HSE06 run on monoclinic HfO2 (P21/c), Lu on Hf's site, charge +1, spin 1, about C1 symmetry, nucleus: Lu with 7 O at 2.15 to 2.35 Å, part of the defect, 2.35 Å from the atom with the most spin (remark: a lower, rearranged state exists) finished: spin density integrated over the atom's Voronoi cell = -0.002 electrons, s-projected spin magnetization within the atom's PAW sphere = -0.002 electrons, net p-electron spin within the atom's projector augmented-wave sphere = -0.001 electrons, d-projected spin magnetization within the atom's PAW sphere = -0.010 electrons, f-electron spin density integrated over the atomic PAW sphere = 0.009 electrons
TASK run on O vacancy near the interface in ZrO₂/SiO₂/Si(001), 2.3 Å into amorphous SiO₂ from interface 3 (second SiO₂/ZrO₂ interface), site bonded to 2 Si (remark: one site in one model; one charge is only metastable; includes a wider rearrangement of the stack; not converged with the cell's size; the same calculation in HSE06 missed its lab check) finished: +2/0 CTL with respect to the VBM of Si = -0.66 eV
r²SCAN+rVV10 run on a-SiO₂ with F at an areal density of 4.1 × 10¹⁴ cm⁻², etch step (*O)2SiF2 + HF(g) → (*O)SiF3 + *OH (HF breaking the Si-O back bond; once the site has reacted with 1 HF), attack on the 1.60 Å bond of the Si with pre-reaction bonds to F (1.56, 1.57 Å) and O (1.60, 1.60 Å), in a cell of 1.45 nm² (remark: one edge is a state of the slab's back; one patch of a glass that a learned potential made; one site of one small amorphous model; the surface is metastable, as it has a lower form) finished: position of the slab's highest filled level prior to reaction, with the vacuum level set to zero = -8.84 eV, E_LUMO − E_vac of the slab before reaction = -2.33 eV
LDA on rescaled PBEsol geometries run on Cu (Fm-3m), kink in the step along [011] on the (100) surface, unreconstructed, from the vicinal (29 -5 3) surface with kinks 10.1 Å apart and terraces 9.1 Å wide (remark: the same calculation in r2SCAN+rVV10 missed its lab check; not converged with the slab's thickness or the k-mesh) finished: average thermal kink spacing estimated at 25 °C for non-interacting kinks = 62 nm, average thermal kink spacing estimated at 200 °C for non-interacting kinks = 6.5 nm
LAK on r²SCAN geometries run on amorphous Ga2O3, Ga atom (bonded to 4 O; to 5 O without the defect; 2.27 Å from the defect) at an O vacancy holding one H (charge +1; as H on metal; the missing O was bonded to 3 Ga; nearest metals Ga at 1.7 Å, Ga at 2.1 Å, Ga at 2.3 Å, Ga at 3.3 Å and Ga at 3.3 Å) (remark: such values missed their lab check; a learned potential made the glass) finished: quadrupole interaction constant C_Q of the ⁷¹Ga nucleus = 31.9 MHz
HSE06 run on trigonal yttrium oxide fluoride, point defect Ca_Y (remark: the carriers may be the host's own; a charge may not be stable; a further charge may be stable; not checked against measurements) finished: maximum stable charge state, q_max = 2 e
r²SCAN ΔSCF run on amorphous In2O3, defect-free, quenched sample 7 (remark: such values missed their lab check; a learned potential made the glass) finished: mean O 1s − In 3d core-level binding energy difference minus that of crystalline In₂O₃ = -0.15 eV
HSE06-D3//r²SCAN+rVV10 run on N₂ on a Si(100)-(2×1) slab whose dimer atoms each carry one F, associative (non-dissociative) adsorption at 0.85 nm⁻² (remark: not checked against measurements) finished: binding energy to the surface (negative if bound) = -0.16 eV
HSE06 on r²SCAN geometries run on amorphous In-Ga oxide (In:Ga = 2:1), O atom (bonded to 1 In and 2 Ga; 2.68 Å from the defect) at interstitial H (charge -1; as H on metal; nearest metals Ga at 1.6 Å, In at 2.3 Å, In at 2.9 Å, In at 3.5 Å and In at 3.6 Å) (remark: such values missed their lab check; a learned potential made the glass; usually not the lowest form at this charge; includes a lasting rearrangement of the glass) finished: C_Q (e²qQ/h) of ¹⁷O = 4.94 MHz
RPBE on rescaled r²SCAN geometries run on Au (Fm-3m), free-standing 0.71 nm thick (111) film, 3 atomic layers, with 6.8 H atoms/nm² adsorbed in an ordered layer on the top face, 300 K, current along [10-1] (remark: not checked against measurements) finished: ballistic conductance per unit width at E − EF = -0.2 eV = 6.01 G₀/nm, ballistic conductance per unit width at E − EF = -0.1 eV = 6.37 G₀/nm, ballistic conductance per unit width at E − EF = +0.1 eV = 5.87 G₀/nm, ballistic conductance per unit width at E − EF = +0.2 eV = 5.94 G₀/nm
PBEsol at r²SCAN's lattice run on zinc-blende indium(III) phosphide, Hᵢ–V_P pair, orthorhombic C_2v center, charge q = 0 (remark: the cell may be too small; may depend on the cell's size and k-points) finished: interatomic distance d_H–In from the defect H, averaged over 2 adjacent In atoms = 2.009 Å
PBEsol on HSE06 geometries run on Si₄O₅N₂-covered Si(001), Si dangling bond (backed by three Si, a model of the Pb1 centre) with added O (charge -1; 0.2 Å into the Si from the interface; nearest its centre are O at 0.8 Å, Si at 0.8 Å and Si at 2.4 Å) in a stack (remark: atoms' shifts narrowly missed their lab check; one small model of the interface) finished: defect-induced initial-state Si 2p CLS of a single atom at 4.0 Å from the centre of the defect = -0.49 eV, defect-induced initial-state O 1s CLS of a single atom at 4.0 Å from the centre of the defect = -0.25 eV, defect-induced initial-state N 1s CLS of a single atom at 4.3 Å from the centre of the defect = -0.93 eV, defect-induced initial-state Si 2p CLS of a single atom at 4.3 Å from the centre of the defect = -0.23 eV, defect-induced initial-state Si 2p CLS of a single atom at 4.5 Å from the centre of the defect = -0.59 eV
rev-vdW-DF2 run on N(CH₃)₃ adsorbed on the ZrAl₃(110) surface, D0₂₃ structure, Al-terminated finished: shortest N–Al bond length between adsorbate and surface = 2.16 Å, C–N bond distance in the adsorbate = 1.48 Å
r²SCAN on HSE06 geometries run on anatase TiO2 (I41/amd), Co on Ti's site, charge +1, spin 1, about Cs symmetry, nucleus: Ti with 6 O at 1.93 to 1.97 Å, 3.72 Å from the atom with the most spin (remark: a lower, rearranged state exists) finished: spin density integrated over the atom's Voronoi cell = 0.003 electrons
LAK on r²SCAN geometries run on Zn₂SnO₄ (P₄₁₂₂) with 3.12% of the Zn atoms replaced by Mo (7.7×10²⁰ cm⁻³), dopants: neutral and periodic, site neighbors: 6 O, lattice: undoped r2SCAN, SOC: off (remark: not checked against measurements) finished: energy shift of the top of the valence band on doping, with the cores of the host atoms lined up = -0.025 eV, unfolded spectral weight of the valence band maximum = 88 %, Mo character at the top of the valence band = 0.1 %, exchange splitting of the valence band maximum (minority minus majority spin) = 0.006 eV, host-core-aligned shift of the conduction band minimum (CBM) with doping = -0.003 eV, band-unfolding weight of the CBM state = 99 %
r2SCAN run on hafnium mononitride (HfN) (Fm3̄m), point defect Nbᵢ (remark: not checked against measurements) finished: solution energy of Nb relative to bulk Nb = 11.19 eV
HSE06 on r²SCAN geometries run on amorphous In-Ga oxide (In:Ga = 1:2), O atom (bonded to 1 In and 2 Ga; 2.91 Å from the defect) at interstitial H (charge -1; as a hydroxyl; nearest metals Ga at 2.5 Å, Ga at 2.6 Å, In at 2.8 Å, In at 3.0 Å and In at 3.1 Å) (remark: such values missed their lab check; a learned potential made the glass; metals trap two of the electrons, and in HSE06 such forms are almost never as stable as charge +1; includes a lasting rearrangement of the glass) finished: C_Q (e²qQ/h) of ¹⁷O = 5.72 MHz
r2SCAN run on a-In–Ga–Zn–O with cation ratio In:Ga:Zn = 1:3:2, Zn atom (bonded to 4 O; to 5 O without the defect; 2.27 Å from the defect) at an O vacancy (charge 0; the missing O was bonded to 2 Ga and 2 Zn; nearest metals Zn at 1.5 Å, Ga at 1.5 Å, Zn at 2.3 Å, Ga at 2.3 Å and Ga at 3.5 Å) (remark: such values missed their lab check; a learned potential made the glass; the sign means little, as η is near 1) finished: nuclear quadrupole coupling constant C_Q of ⁶⁷Zn = -16.8 MHz, η (EFG) = 0.95
rev-vdW-DF2 on r²SCAN+rVV10 geometries run on a-SiO_x with x = 1.75 (simulation cell: Si₄₀O₇₀), one NH3 molecule (remark: not checked against measurements; the glass is a bond-switching model; in some cells a lower path may be missing) finished: median permeation barrier over 5 cells (highest point on the lowest-barrier path through the glass, relative to the free gas) = 0.53 eV, median diffusion activation energy ED (5 cells, maximum along the most favourable pathway through the glass, measured from the most stable site) = 1.16 eV
r2SCAN run on divanadium nitride (V₂N) (P3̄1m), bound C–vacancy pair, with the vacancy on the V site,, C coordinated to 6 V, host N in off-lattice positions (remark: not checked against measurements; the lowest interstitial has a host atom off its site, which may take a high barrier to reach; in the undisturbed crystal it would dissolve less, bind to vacancies more strongly and perhaps move faster; a site further from the vacancy may bind it more) finished: binding energy of interstitial carbon to the vacancy excluding ZPE (positive for attraction) = -0.02 eV, interstitial C–vacancy binding energy including zero-point energy (positive = attractive) = -0.02 eV
PBEsol run on nickel disilicide (NiSi₂), A-type step on the (111) surface, fluorite structure, unreconstructed, single-layer step (remark: the same calculation in r2SCAN+rVV10 missed its lab check) finished: formation energy per unit step length extrapolated to the non-interacting step limit from terrace widths between 5.5 and 15.4 Å = 206.1 meV/Å
transition-state theory on HSE06-D3(BJ)//r²SCAN+rVV10 run on bare zinc-blende ZnS(110), etch step *Zn + *SH + HBr(g) → *Zn-Br + H2S(g) (HBr turning SH into H2S; once the site has reacted with 1 HBr), 1.22 nm² cell (remark: not checked against measurements; a higher saddle may lie on the way; a lower path may exist; the barrier may be largely the molecule's release from another site; the saddle may be that of another motion) finished: log10 of the rate per empty site in s⁻¹ for gas-phase reactant at 1 Torr crossing the barrier at 250 °C = 0.0, log10 of the rate per empty site in s⁻¹ for gas-phase reactant at 1 Torr crossing the barrier at 600 °C = 1.4, log10(k/s⁻¹) from the adsorbed state at 25 °C = -3.7, log10(k/s⁻¹) from the adsorbed state at 250 °C = 3.7, log10(k/s⁻¹) from the adsorbed state at 600 °C = 7.6
PBEsol at r²SCAN's lattice run on rutile SnO2 (P42/mnm), C on O's site, charge -1, C2v symmetry, local vibrational mode: the only one, mainly a stretch of Sn-C (remark: its lab check passed, but had no case like this) finished: ω_harm = 881 cm⁻¹
r²SCAN on HSE06 geometries run on α-aluminium oxide (R3̄c), Cuᵢ–Ca_Al pair, charge +1, spin 1/2, about C1 symmetry, nucleus: O with 4 Al at 1.93 to 2.10 Å and 1 Cu at 2.02 Å, 2.02 Å from the atom with the most spin finished: ¹⁷O quadrupolar coupling constant CQ = 1.88 MHz, spin density integrated over the atom's Voronoi cell = 0.035 electrons